DFT results

amorphous SiC:H with a hydrogen content of 42 at.% (simulation cell Si$_{40}$C$_{44}$H$_{60}$), reaction Si-C + H2S → Si-SH + H-C of one molecule with one Si-C bond, at one 1.89 Å bond picked for a low product, with the attacked Si bonded to 4 C, and the leaving C to 1 H and 3 Si at angles of 84°, 113° and 116° to the bond / r2SCAN+rVV10 (remark: the glass is a bond-switching model) / zero-point correction to the energy of the molecule beside the bond before it reacts (relative to the free gas and the empty glass): 0.09 eV / zero-point correction to the reaction energy (from the free gas and the empty glass): 0.15 eV
a-BN (sp²), reaction B-N + H2S → B-SH + H-N of one molecule with one B-N bond, at one 1.46 Å bond picked as typical, with the attacked B bonded to 3 N, and the leaving N to 3 B at angles of 121° and 129° to the bond / r2SCAN+rVV10 (remark: the glass is a bond-switching model) / zero-point correction to the energy of the molecule beside the bond before it reacts (relative to the free gas and the empty glass): 0.07 eV / zero-point correction to the transition-state energy (relative to the free gas and the empty glass): 0.01 eV / zero-point correction to the reaction energy (from the free gas and the empty glass): 0.21 eV
non-crystalline silicon oxycarbide containing 9 atom % C but no H (simulation cell Si$_{42}$C$_{10}$O$_{64}$), reaction Si-C + CH3OH → Si-OCH3 + H-C of one molecule with one Si-C bond, at one 1.93 Å bond picked as typical, with the attacked Si bonded to 2 O and 2 C, and the leaving C to 4 Si at angles of 109°, 113° and 117° to the bond / r2SCAN+rVV10 (remark: the glass is a bond-switching model; other bonds change too) / zero-point correction to the energy of the molecule beside the bond before it reacts (relative to the free gas and the empty glass): 0.11 eV / zero-point correction to the reaction energy (from the free gas and the empty glass): 0.12 eV
ZnSnO$_3$ with an amorphous structure, reaction Zn-O + H2O → Zn-OH + H-O of one molecule with one Zn-O bond, at one 2.01 Å bond picked for a low transition state, with the attacked Zn bonded to 4 O, and the leaving O to 2 Sn and 1 Zn at angles of 98° and 132° to the bond / r2SCAN+rVV10 (remark: a learned potential made the glass; other bonds change too; includes a lasting rearrangement of the glass) / zero-point correction to the energy of the molecule beside the bond before it reacts (relative to the free gas and the empty glass): 0.10 eV / zero-point correction to the transition-state energy (relative to the free gas and the empty glass): 0.10 eV / zero-point correction to the reaction energy (from the free gas and the empty glass): 0.13 eV
ZrSiO$_4$ with an amorphous structure, reaction Zr-O + NH3 → Zr-NH2 + H-O of one molecule with one Zr-O bond, at one 2.19 Å bond picked as typical, with the attacked Zr bonded to 7 O, and the leaving O to 1 Si and 2 Zr at angles of 102° and 105° to the bond / r2SCAN+rVV10 (remark: a learned potential made the glass; other bonds change too; includes a lasting rearrangement of the glass) / zero-point correction to the energy of the molecule beside the bond before it reacts (relative to the free gas and the empty glass): 0.18 eV / zero-point correction to the reaction energy (from the free gas and the empty glass): 0.13 eV
amorphous SiCN:H with a hydrogen content of 21 at.% (simulation cell Si$_{46}$N$_{32}$C$_{26}$H$_{28}$), reaction Si-H + H2 → Si-H + H2 of one molecule with one Si-H bond, at one 1.49 Å bond picked as typical, with the attacked Si bonded to 1 H, 2 N and 1 C, and the leaving H to 1 Si / r2SCAN+rVV10 (remark: the glass is a bond-switching model; this glass's gap and easiest reactions may be those of defects) / zero-point correction to the energy of the molecule beside the bond before it reacts (relative to the free gas and the empty glass): 0.03 eV
phosphorus-doped oxide (PSG) with 1 P per 8 Si (Si$_{32}$P$_4$O$_{74}$ cell), reaction P=O + HCl → P(Cl)-OH of one molecule with one P=O bond, at one 1.45 Å bond picked for a low transition state and for a low product, with the attacked P bonded to 4 O, and the double bond's O to 1 P / r2SCAN+rVV10 (remark: the glass is a bond-switching model) / zero-point correction to the energy of the molecule beside the bond before it reacts (relative to the free gas and the empty glass): 0.08 eV / zero-point correction to the reaction energy (from the free gas and the empty glass): 0.16 eV
a-SiO_x with x = 1.5 (simulation cell: Si$_{44}$O$_{66}$), reaction Si-O + NH3 → Si-NH2 + H-O of one molecule with one Si-O bond, at one 1.62 Å bond picked as typical, with the attacked Si bonded to 3 O and 1 Si, and the leaving O to 2 Si at an angle of 150° to the bond / r2SCAN+rVV10 (remark: the glass is a bond-switching model) / zero-point correction to the energy of the molecule beside the bond before it reacts (relative to the free gas and the empty glass): 0.05 eV / zero-point correction to the transition-state energy (relative to the free gas and the empty glass): 0.02 eV
amorphous GeSe2, reaction Se-Se + H2S → Se-SH + H-Se of one molecule with one Se-Se bond, at one 2.36 Å bond picked as typical, with the attacked Se bonded to 1 Se and 1 Ge, and the leaving Se to 1 Ge and 1 Se at an angle of 98° to the bond / r2SCAN+rVV10 (remark: a learned potential made the glass) / zero-point correction to the energy of the molecule beside the bond before it reacts (relative to the free gas and the empty glass): 0.06 eV / zero-point correction to the reaction energy (from the free gas and the empty glass): 0.05 eV
amorphous SiOCN with 11% H (modelled as Si40O40N18C10H14), reaction Si-O + HBr → Si-Br + H-O of one molecule with one Si-O bond, at one 1.61 Å bond picked as typical, with the attacked Si bonded to 2 O, 1 N and 1 C, and the leaving O to 2 Si at an angle of 152° to the bond / r2SCAN+rVV10 (remark: the glass is a bond-switching model) / zero-point correction to the energy of the molecule beside the bond before it reacts (relative to the free gas and the empty glass): 0.04 eV
InGaZnO$_4$ with an amorphous structure, reaction In-O + NH3 → In-NH2 + H-O of one molecule with one In-O bond, at one 2.09 Å bond picked for a low transition state, with the attacked In bonded to 5 O, and the leaving O to 1 Zn and 2 In at angles of 93° and 132° to the bond / r2SCAN+rVV10 (remark: a learned potential made the glass; other bonds change too; includes a lasting rearrangement of the glass) / zero-point correction to the energy of the molecule beside the bond before it reacts (relative to the free gas and the empty glass): 0.16 eV / zero-point correction to the reaction energy (from the free gas and the empty glass): 0.12 eV
SrTiO$_3$ with an amorphous structure, reaction Ti-O + H2 → Ti-H + H-O of one molecule with one Ti-O bond, at one 1.99 Å bond picked as typical, with the attacked Ti bonded to 5 O, and the leaving O to 2 Ti and 2 Sr at angles of 86°, 97° and 101° to the bond / r2SCAN+rVV10 (remark: a learned potential made the glass) / zero-point correction to the energy of the molecule beside the bond before it reacts (relative to the free gas and the empty glass): 0.19 eV
La$_2$Si$_2$O$_7$ with an amorphous structure, reaction La-O + CH3OH → La-OCH3 + H-O of one molecule with one La-O bond, at one 2.74 Å bond picked as typical, with the attacked La bonded to 7 O, and the leaving O to 4 La at angles of 94°, 105° and 133° to the bond / r2SCAN+rVV10 (remark: a learned potential made the glass; other bonds change too) / zero-point correction to the energy of the molecule beside the bond before it reacts (relative to the free gas and the empty glass): 0.08 eV / zero-point correction to the transition-state energy (relative to the free gas and the empty glass): 0.08 eV / zero-point correction to the reaction energy (from the free gas and the empty glass): 0.08 eV